With r²SCAN on HSE06 geometries, we obtain for an As–B defect pair (As_Si–B_Si) in alpha-quartz SiO2 (charge +1, spin 1/2, about C1 symmetry, nucleus: O with 1 B at 1.45 Å and 1 Si at 1.65 Å, 2.2 Å from the atom with the most spin) (remark: HSE06, which gave the structure, may spread the hole too far) an electric quadrupole interaction constant eQV_zz/h of O-17 of 7.96 MHz and a net spin within the atom's Voronoi cell of 0.368 electrons. With DFT-HSE06, we obtain for Cr at the Hf position (Cr_Hf) in monoclinic HfO2 (P21/c) (charge -2, spin 2, about C1 symmetry, nucleus: O with 2 Hf at 1.99 to 2.07 Å and 1 Cr at 2.00 Å, 2.0 Å from the atom with the most spin) (remark: the sign means little, as η is near 1) an electric quadrupole interaction constant eQV_zz/h of O-17 of 0.63 MHz and a η_Q of 0.95.